First-principles data

crystal	space group	system	functional	remark	result	measured
Al3Ni4W	I4/mmm	-1% uniaxial strain along [001]	r2SCAN+rVV10	-	computed energy band gap 0.00 eV	-
Cd2PbTe3	P3m1	-	hybrid DFT (HSE06)	-	formation energy -0.46 eV/atom	-
Ta3Zn2Zr	Fmm2	-	DFT (PBEsol)	-	electronic density of states near the Fermi level (within about 0.2 eV) 0.817 states/eV per atom	-
Na2PS4Tl	I-42m	-	MS2	doubtful	harmonic average of the effective mass of holes over crystal directions 0.757 m_0	-
Mn2Ni3PtRu2	C2/m	on the lattice of Mn2Fe2PtNi3	DFT (PBEsol)	-	net spin moment 0.00 μB/atom	-
In4ZrTe4	P-1	-	DFT (PBEsol)	-	computed energy band gap 0.00 eV	-
Cd2PbSeTe2	P3m1	at 1 GPa	DFT (LDA)	doubtful: the result may owe much to the strain of another method's geometry	conduction-band effective mass 0.16 m_0	-
fcc Ar	Fm-3m	+0.8% biaxial strain in the (111) plane	DSH	doubtful: the differences between the cells may be largely numerical noise or rounding	computed direct band gap 14.74 eV	unstrained Ar (solid, Fm-3m): band gap 14.16 eV (4.2 K, exciton absorption series limit)
Ag3CoTi4	P4/mmm	-	DFT (PBEsol)	doubtful: it relaxed to a cell whose proportions differ from the given one's by over 8%	lowest Γ-point phonon frequency excluding acoustic modes (imaginary reported as negative) 54.80 cm^-1	-
R-Nb2O5	C2/m	-	hybrid DFT (HSE06)	-	minimum distance from Nb to its nearest neighbors 1.761 angstrom; longest Nb bond length in the first coordination shell 2.205 angstrom	-
alpha-PbO	P4/nmm	-	optB86b-vdW	-	conduction-band effective mass 0.31 m_0	-
K2CdSiTe4	Fmm2	+1.5% biaxial strain in the (010) plane	hybrid DFT (HSE06)	-	computed direct band gap 1.525 eV; harmonic average of the effective mass of holes over crystal directions 0.612 m_0; strain energy 1.934 meV atom⁻¹; ⟨σ∥⟩ (tension positive) 0.602 GPa	-
Mn2IrAl2B2	Cmmm	-	OFR2	-	electronic density of states near the Fermi level (within about 0.2 eV) 0.420 states/eV per atom; spin polarisation near the Fermi level 59.81 %; maximum spin magnetic moment on a single atom 0.588 μ_B	-
Ge4MnNi3Y2	P-4m2	-2.4% biaxial strain in the (001) plane	DFT (PBEsol)	-	computed energy band gap 0.00 eV	-
CdMgSe3Zn	P6_3mc	at 3 GPa	DFT (r2SCAN)	-	conduction-band effective mass 0.15 m_0	-
Co3Ni2Si5	P4/mmm	-	PET-OMat-S (machine-learned potential)	-	formation energy -0.36 eV/atom	-